Compound & Space group & Method & Result \\
\hline
ZnGaF$_5$ & #71 & DFT-r2SCAN & electron DOS mass m$_{de}$ 0.46 m₀; conduction-band effective DOS at room temperature 7.8e+18 per cm³; effective hole mass 2.1 m₀; valence-band density-of-states effective mass 3.6 m₀; effective valence band density of states (300 K) 1.7e+20 per cm³; ΔE(VB1–VB2) 0.53 eV \\
C2H2BNF4 & P21 & r2SCAN+rVV10 & electron DOS mass m$_{de}$ 18 m₀; conduction-band effective DOS at room temperature 1.9e+21 per cm³; energy separation to the next conduction band 0.00 eV; effective hole mass 6.2 m₀; valence-band density-of-states effective mass 5.9 m₀; effective valence band density of states (300 K) 3.6e+20 per cm³ \\